First-principles data

Crystal & Symmetry & System & Method & Remark & Formation energy [eV] \\
\hline
SnGe11 & Pm & neutral Ge vacancy (site 9 of 11), 24-atom cell, Sn-rich & SevenNet-l3i5 (machine-learned potential) & - & 1.21 \\
MgCd2Se3 & Cm & neutral Se vacancy (site 6 of 6), 24-atom cell, from the pure elements & r2SCAN+rVV10 & - & 3.19 \\
As2 Ca1 Co2 & I4/mmm & neutral vacant cobalt site (VCo), 25-atom host supercell, chemical potentials taken from the elemental phases & LDA & doubtful: it includes the strain energy of another functional's geometry & 0.26 \\
CaAu10Ag2 & P-1 & neutral Ag interstitial, 26-atom cell, from the pure elements & GGA-PBEsol & - & 0.68 \\
Cl2 La2 Pb1 & P$\bar{3}$m1 & neutral interstitial chlorine (Cl$_\text{i}$), 30-atom host supercell, chemical potentials taken from the elemental phases & rVV10 & - & -2.44 \\
Cd2 Mg3 O7 Zn2 & Cm & neutral vacant magnesium site (VMg) (site 1 of 3), 42-atom host supercell, chemical potentials taken from the elemental phases & GGA-PBEsol & - & 8.37 \\
As4 Mo1 P4 Ta3 & Cm & neutral vacant tantalum site (VTa) (next to 5 As, 3 P and 3 Ta), 36-atom host supercell, chemical potentials taken from the elemental phases & PET-OMAD-S (machine-learned potential) & - & 4.22 \\
Al1 As6 Ga5 & P31m & neutral antisite gallium on the arsenic sublattice (GaAs) (site 2 of 3), 36-atom host supercell, chemical potentials taken from the elemental phases & SOGGA & doubtful: it includes the strain energy of another functional's geometry & 2.14 \\
As1 Pd5 Zr1 & P4/mmm & neutral antisite arsenic on the palladium sublattice (AsPd) (11-fold site), 28-atom host supercell, chemical potentials taken from the elemental phases & TM & doubtful: it includes the strain energy of another functional's geometry & 1.54 \\
Al1 Ga1 N4 Sc2 & Pm & neutral vacant scandium site (VSc) (site 1 of 2), 32-atom host supercell, chemical potentials taken from the elemental phases & SevenNet-0+D3(BJ) (machine-learned potential) & - & 9.14 \\
Ba2 H6 Li1 Na1 & P4/mmm & neutral antisite barium on the lithium sublattice (BaLi), 40-atom host supercell, chemical potentials taken from the elemental phases & r²SCAN & doubtful & 3.35 \\
rubidium metaarsenite (RbAsO$_{2}$) & Pbcm & neutral interstitial lithium atom (Li$_\text{i}$), 32-atom host supercell, chemical potentials taken from the elemental phases & AM05 & doubtful: it includes the strain energy of another functional's geometry & 0.84 \\
RbK2H2F & I4/mmm & neutral Rb-on-K antisite, 30-atom cell, from the pure elements & SevenNet-l3i5 (machine-learned potential) & - & 0.12 \\
Cs2Li4AsSb & Pmm2 & neutral Cs vacancy (16-fold site), 32-atom cell, from the pure elements & SevenNet-0 (machine-learned potential) & - & 0.91 \\
Ti2Sn2SSe7 & P1 & neutral Se vacancy (site 2 of 5), 36-atom cell, from the pure elements & rVV10 & - & 0.28 \\
Hf2NbS3Te3 & P3m1 & neutral Te vacancy (site 3 of 3), 36-atom cell, from the pure elements & rVV10 & - & 2.51 \\